DFT results

HSE06 run on monoclinic HfO2 [P21/c], Nb on Hf's site next to a vacancy of O, charge -2, spin 1/2, on the O site with 4 Hf at a mean 2.20 Å, about C1 symmetry, nucleus: Hf with 7 O at 2.04 to 2.28 Å, 3.45 Å from the atom with the most spin (remark: hardly checked against measurements for such a metal; the isotropic part lacks core polarization) finished: ¹⁷⁷Hf HFC principal value A_ii (lowest in magnitude) = 14.3 MHz, ¹⁷⁷Hf A-tensor eigenvalue of intermediate magnitude = 15.0 MHz, largest-magnitude principal value of the ¹⁷⁷Hf hyperfine tensor = 15.8 MHz
HSE06 run on ordered Hf0.5Zr0.5O2 [Pc, no. 7], Y-Ti pair (Y_Hf–Ti_Hf), polar orthorhombic phase, Hf and Zr in alternate (001) planes, charge 0, spin 1/2, about C1 symmetry, nucleus: Hf with 7 O at 2.09 to 2.21 Å, 2.13 Å from the atom with the most spin (remark: hardly checked against measurements for such a metal; a lower, rearranged state exists; the isotropic part lacks core polarization) finished: ¹⁷⁷Hf HFC principal value A_ii (lowest in magnitude) = -16.5 MHz, ¹⁷⁷Hf A-tensor eigenvalue of intermediate magnitude = -16.6 MHz, largest-magnitude principal value of the ¹⁷⁷Hf hyperfine tensor = -18.1 MHz